DFT results

We ran HSE06 on calcium tetrafluoroborate (P2$_1$/c, no. 14) and found that its calculated smallest valence-to-conduction band separation at the same k-point is 10.77 eV. We ran r2SCAN+U on Fe2O3 (Imma) and found that its modulus of rigidity is 65 GPa and its modulus of elasticity is 173 GPa. When Fe2O3 (hematite, R-3c) is measured, the shear modulus is 91 GPa (298 K) and the Young's modulus is 275 GPa. When β-molybdenum digermanide (I4/mmm, no. 139) is calculated with r²SCAN, the current spin polarisation (positive for majority spin) is 0.00 %, the smallest unscreened plasma frequency for any polarisation direction is 2.01 eV, the ω$_p$ (maximum over directions) is 2.57 eV, the electron mean free path–resistivity product λρ_0 is 55.6 10⁻¹⁶ Ω m², the (ρλ)_min (best transport axis) is 43.3 10⁻¹⁶ Ω m² and the ρ × λ (worst-case axis) is 64.7 10⁻¹⁶ Ω m². When Li₂MgSiTe₃Se (Cm, monoclinic) is calculated with HSE06, the calculated band gap is 2.21 eV. When CuRh2O4 (I41/amd) is calculated with r2SCAN+U, the bulk modulus K is 172 GPa. When the (001) surface of TaAu2 (I4/mmm) is calculated with r²SCAN, the surface energy σ is 1.46 J/m2. When Lu7RhGe4O20 (P1) is calculated with r²SCAN, the modulus of rigidity is 58 GPa and the modulus of elasticity is 146 GPa. We ran r²SCAN on the (001) surface plane of Ca$_3$Ag$_8$BeV$_{16}$O$_{48}$ (P1, no. 1) (remark: perhaps lowered by a distortion) and found that its surface energy σ is 0.55 J/m2.